At the r2SCAN-D4/SMD//B3LYP-D4 level, the aqueous reaction of H3PO4 with B(OH)2-OSi(OH)3 (a model cluster for borosilicate glass) that breaks the B–O bond (no further explicit waters, etchant at 1 mol/L, associative path) (remark: this method missed its lab check) shows a G(reactant complex) − G(separated reactants) at 25 °C of -1.4 kJ/mol, a ΔG_TS1 referenced to the separate reactants (B–O bond making and H transfer, T = 25 °C) of 45.1 kJ/mol, a G_rel of the intermediate (adduct, 25 °C, separated reactants as reference) of 45.6 kJ/mol, a ΔG of TS2 vs. separated reactants (B–O cleavage, 25 °C) of 48.6 kJ/mol and a ΔG of the product complex vs. separated reactants (25 °C) of 14.9 kJ/mol.

According to r2SCAN-D4/SMD//B3LYP-D4, Ge-O bond rupture in Ge(OH)3-OH induced by OH⁻ in aqueous solution (3 further explicit waters, etchant at 1 mol/L, associative path) (remark: this method missed its lab check) has a G(reactant complex) − G(separated reactants) at 25 °C of -12.6 kJ/mol, a ΔG_TS1 referenced to the separate reactants (Ge–O bond making and H transfer, T = 25 °C) of 15.3 kJ/mol, a G_rel of the intermediate (adduct, 25 °C, separated reactants as reference) of -18.2 kJ/mol, a Gibbs energy change from the separated reactants to transition state 2 (Ge–O bond scission accompanied by 2 hydrogen transfers) at 25 °C of 20.0 kJ/mol and a ΔG of the product complex vs. separated reactants (25 °C) of -11.9 kJ/mol.

According to PBE0-D3(BJ)/SMD//B3LYP-D4, the aqueous-phase reaction of two molecules of HF with the low-k SiCOH model cluster Si(OH)F2–CH3 that breaks the Si–C bond (3 further explicit waters, etchant at 1 mol/L, its parts already together, associative path) (remark: this method missed its lab check) has a G(reactant complex) − G(separated reactants) at 25 °C of 24.4 kJ/mol, a G_rel of the intermediate (adduct, 25 °C, separated reactants as reference) of 58.8 kJ/mol, a ΔG‡ of TS2 for Si–C cleavage with 3 H transfers at 25 °C, measured from the separated reactants of 150.0 kJ/mol and a ΔG of the product complex vs. separated reactants (25 °C) of -77.8 kJ/mol.

At the PBE0-D3(BJ)/SMD//B3LYP-D4 level, the aqueous oxidation of the Si-Ge bond of SiF3-Ge(GeH3)3 (a cluster model of SiGe) by peracetic acid (3 further explicit waters, etchant at 1 mol/L, multistep oxidation) (remark: this method missed its lab check) shows a G(reactant complex) − G(separated reactants) at 25 °C of 31.1 kJ/mol, a ΔG_TS1 referenced to the separate reactants (Si–O bond making and H transfer, T = 25 °C) of 39.3 kJ/mol, a Gibbs free energy at 25 °C of adduct intermediate Int1 referenced to the infinitely separated reactants of 26.3 kJ/mol, a G_rel(TS2) at 25 °C (Si–O bond making, isolated reactants = 0) of 56.0 kJ/mol, a Gibbs free energy change from the separated reactants to the second intermediate, an adduct, at 25 °C of 25.6 kJ/mol and a Gibbs energy of the third transition state relative to the separated reactants (Ge-O forms, Si-Ge breaks and O-O breaks, 25 °C) of 37.1 kJ/mol.

According to ωB97M-V/C-PCM//B3LYP-D4, the aqueous cleavage of the Si-O bond of SiF3-OZr(OH)3 (a cluster model of a silicate of Zr) by HF2⁻ (3 further explicit waters, etchant at 1 mol/L, associative path) (remark: this method missed its lab check; includes the metal's uptake of water; the metal may hold too few waters; forms with a further bridge, which can be much lower, were left out) has a G(reactant complex) − G(separated reactants) at 25 °C of -54.1 kJ/mol, a ΔG‡(TS1) vs. separated reactants (Si–F formation, 25 °C) of -56.6 kJ/mol, a Gibbs free energy at 25 °C of adduct intermediate Int1 referenced to the infinitely separated reactants of -88.6 kJ/mol, a Gibbs free energy of the second transition state (H transfer) relative to the separated reactants at 25 °C of -60.2 kJ/mol, a Gibbs free energy change from the separated reactants to the second intermediate, an adduct, at 25 °C of -68.9 kJ/mol and a ΔG(isolated reactants → TS3) at 25 °C with the Si-F bond forming in TS3 of -46.4 kJ/mol.

According to r2SCAN-D4/SMD//B3LYP-D4, OH⁻-induced splitting of SiF3-OSiH3 (SiO2 model cluster) at its Si–O bond under aqueous conditions (6 further explicit waters, etchant at 1 mol/L, associative path) (remark: this method missed its lab check) has a G(reactant complex) − G(separated reactants) at 25 °C of 24.3 kJ/mol, a Gibbs free energy at 25 °C of adduct intermediate Int1 referenced to the infinitely separated reactants of -73.4 kJ/mol, a G_rel(TS2) at 25 °C (Si–O bond making, isolated reactants = 0) of -44.4 kJ/mol, a Gibbs free energy change from the separated reactants to the second intermediate, an adduct, at 25 °C of -50.4 kJ/mol, a Gibbs free energy of the third intermediate (adduct) relative to the separated reactants at 25 °C of -30.8 kJ/mol and a relative Gibbs energy of intermediate 4 (adduct, 25 °C, separated reactants taken as zero) of -33.8 kJ/mol.

According to LC-ωPBE-D3(BJ)/SMD//B3LYP-D4, the aqueous cleavage of the Si-Ge bond of SiH2(GeH3)-GeH3 (a cluster model of SiGe) by HF (no further explicit waters, etchant at 1 mol/L, direct path with no adduct) (remark: this method missed its lab check) has a G(reactant complex) − G(separated reactants) at 25 °C of 21.9 kJ/mol, a Gibbs energy at 25 °C of the activated complex (forming Si···F, breaking Si···Ge, transfer of H) minus that of the isolated reactants of 190.0 kJ/mol and a ΔG of the product complex vs. separated reactants (25 °C) of -63.7 kJ/mol.

At the ωB97M-V/C-PCM//B3LYP-D4 level, H2F3⁻-mediated Si–N bond breaking in the Si(NHSiH3)F2-NHSiH3 cluster model of silicon nitride in water (3 further explicit waters, etchant at 1 mol/L, associative path) (remark: this method missed its lab check) shows a G(reactant complex) − G(separated reactants) at 25 °C of 29.8 kJ/mol, a ΔG_TS1 referenced to the separate reactants (Si–F bond making and H transfer, T = 25 °C) of 53.6 kJ/mol, a Gibbs free energy at 25 °C of adduct intermediate Int1 referenced to the infinitely separated reactants of 12.0 kJ/mol, a free energy of the second transition state (2 hydrogen transfers) with respect to the isolated reactants at 25 °C of 18.1 kJ/mol, a Gibbs free energy change from the separated reactants to the second intermediate, an adduct, at 25 °C of -0.2 kJ/mol and a relative Gibbs energy of TS3 at 25 °C (Si-F bond formation and H transfer, separated reactants = 0) of 13.9 kJ/mol.

At the ωB97M-V/SMD//B3LYP-D4 level, Si–Si bond scission by OH⁻ in water for the silicon model cluster SiH(SiH3)2–SiH3 (2 further explicit waters, etchant at 1 mol/L, associative path) (remark: this method missed its lab check) shows a G(reactant complex) − G(separated reactants) at 25 °C of 30.5 kJ/mol, a ΔG‡(TS1) vs. separated reactants (Si–O formation, 25 °C) of 37.9 kJ/mol, a Gibbs free energy at 25 °C of adduct intermediate Int1 referenced to the infinitely separated reactants of 20.1 kJ/mol, a ΔG‡ of TS2 (Si–Si scission, 25 °C) measured from the separated reactants of 47.7 kJ/mol, a ΔG(separated reactants → Int2) at 25 °C, with the bond cleaved and a new substituent on the central atom of 33.9 kJ/mol and a Gibbs free energy of TS3 (H transfer) relative to the separated reactants at 25 °C of 36.5 kJ/mol.

At the ωB97M-V/C-PCM//B3LYP-D4 level, HF-induced splitting of InCl2(H2O)-NHIn(OH)2(H2O) (InN model cluster) at its In–N bond with H3O⁺ as co-reactant under aqueous conditions (3 further explicit waters, etchant at 1 mol/L, its parts already together, a path on which the metal first binds the new group) (remark: this method missed its lab check; includes the metal's uptake of water; the metal may hold too few waters; forms with a further bridge, which can be much lower, were left out) shows a G(reactant complex) − G(separated reactants) at 25 °C of -117.5 kJ/mol, a ΔG‡(TS1) vs. separated reactants (In–F formation, 25 °C) of -106.0 kJ/mol, a ΔG(INT) relative to isolated reactants (bond unbroken, new metal-bound group other than H₂O, T = 25 °C) of -125.6 kJ/mol and a G_rel of transition state 2 (H transfer and In–N bond rupture, 25 °C, zero at the isolated reactants) of -60.9 kJ/mol.

At the PBE0-D3(BJ)/SMD//B3LYP-D4 level, Si–Ge bond cleavage in Si(GeH3)(OH)2-GeH3 (a cluster model of SiGe) by HF in aqueous solution (2 further explicit waters, etchant at 1 mol/L, associative path) (remark: this method missed its lab check) shows a G(reactant complex) − G(separated reactants) at 25 °C of 15.3 kJ/mol, a Gibbs activation energy ΔG‡ of TS1 measured from the separate reactants (2 H transfers with formation of the Si-F bond, 25 °C) of 60.6 kJ/mol, a Gibbs free energy at 25 °C of adduct intermediate Int1 referenced to the infinitely separated reactants of 53.6 kJ/mol, a ΔG of TS2 vs. separated reactants (Si–Ge cleavage, 25 °C) of 68.0 kJ/mol, a ΔG(separated reactants → Int2) at 25 °C, with the bond cleaved and a new substituent on the central atom of 57.9 kJ/mol and a ΔG of the product complex vs. separated reactants (25 °C) of -79.8 kJ/mol.

According to ωB97M-V/SMD//B3LYP-D4, the aqueous cleavage of the Ga-O bond of Ga(OH)2(H2O)-OIn(OH)2(H2O) (a cluster model of an oxide of In, Ga, Zn or Sn, such as IGZO or ITO) by F⁻ (3 further explicit waters, etchant at 1 mol/L, a path on which the metal first binds the new group) (remark: this method missed its lab check; includes the metal's uptake of water; the metal may hold too few waters; forms with a further bridge, which can be much lower, were left out) has a G(reactant complex) − G(separated reactants) at 25 °C of -33.9 kJ/mol, a ΔG‡(TS1) vs. separated reactants (Ga–F formation, 25 °C) of -12.5 kJ/mol, a ΔG(INT) relative to isolated reactants (bond unbroken, new metal-bound group other than H₂O, T = 25 °C) of -33.6 kJ/mol and a ΔG of TS2 vs. separated reactants (Ga–O cleavage, 25 °C) of -7.8 kJ/mol.